Computed values

- substitutional F at the O site in a-InGaZnO with In:Ga:Zn = 5:1:6, relative to half a molecule each of F₂ and O₂, electron chemical potential at the CBM, O site with original nearest neighbours Zn at 1.90, 1.93 Å and In at 2.09 Å: DD-PBE0 (remark: a learned potential made the glass; not checked against measurements; one site in one model; the ion has left its site, so it's more like an interstitial near a neutral vacancy; includes a lasting rearrangement of the glass) charged-state formation energy (q = -1) 0.18 eV
- CH3C(CH2)O adsorbed on Ru(0001): RPBE//rev-vdW-DF2 (remark: the same calculation in rev-vdW-DF2 missed its lab check) reaction energy to form it from the gases CH₄, H₂O and H₂ 3.38 eV
- COOH adsorbed on the N/Ti termination of TiN(100): RPBE//rev-vdW-DF2 (remark: the same calculation in rev-vdW-DF2 missed its lab check) reaction energy to form it from the gases H₂O, CH₄ and H₂ 2.07 eV
- COH on the Si-terminated C49-TiSi₂(021) surface (a < c < b): r2SCAN+rVV10//rev-vdW-DF2 (remark: the same calculation in rev-vdW-DF2 missed its lab check) reaction energy to form it from the gases CH₄, H₂O and H₂ 2.04 eV
- CHOH on the Si-terminated IrSi(011) surface (axes b < a < c): optB88-vdW//rev-vdW-DF2 (remark: the same calculation in rev-vdW-DF2 missed its lab check) reaction energy to form it from the gases CH₄, H₂O and H₂ 1.35 eV
- F_i in a-InGaZnO₄, site-averaged, EF at the CBM, relative to ½F₂: HSE (remark: a learned potential made the glass; not checked against measurements) charged-state formation energy (q = -1) -3.13 eV
- Ta(NH₂)F₂ adsorbed on the N termination of epsilon-TaN(10-11): RPBE//rev-vdW-DF2 (remark: the same calculation in rev-vdW-DF2 missed its lab check) formation energy taking Ta(s), HF(g), NH₃(g) and H₂(g) as the reference states -4.29 eV
- Rh(cod)Cp adsorbed on Rh(111) precovered with 5.7 NH per nm², 1.57 nm² cell, cod: 1,5-cyclooctadiene: r2SCAN+rVV10//rev-vdW-DF2 (remark: the same calculation in rev-vdW-DF2 missed its lab check on clean surfaces; the slab's lower magnetic state isn't used) formation energy (against Rh(cod)Cp(g)) -1.28 eV
- O interstitial near the amorphous Al₂O₃/amorphous InGa₃Zn₂O₈ interface, 1.2 Å into the amorphous Al2O3 from interface 2, bonded to 1 Ga + 1 O + 1 Zn at charge +2, bonded to 2 Al + 1 Zn at charge -2, Fermi level at the VBM of amorphous InGa3Zn2O8, against O2 molecules: HSE (remark: one site in one model; not converged with the cell's size; not checked against measurements) ΔHf (q = 0) 0.60 eV
- one N atom replacing one O atom in amorphous In-Zn oxide (In:Zn atomic ratio 1:1), O site whose first shell was In at 2.08, 2.09, 2.26 and 2.33 Å, electron chemical potential at the CBM, atomic chemical potentials set by ½N₂ and ½O₂: HSE (remark: a learned potential made the glass; not checked against measurements, and a related check on crystals missed; one site in one model) charged-state formation energy (q = +1) 5.83 eV
- PO_ads on platinum (111): RPBE//rev-vdW-DF2 (remark: the same calculation in rev-vdW-DF2 missed its lab check) reaction energy to form it from the gases H₂O, PH₃ and H₂ -1.71 eV
- CH₃NHCH adsorbed on Si-terminated MnP-type RhSi(011) (axes b < a < c): RPBE//rev-vdW-DF2 (remark: the same calculation in rev-vdW-DF2 missed its lab check) reaction energy to form it from the gases CH₄, NH₃ and H₂ 2.70 eV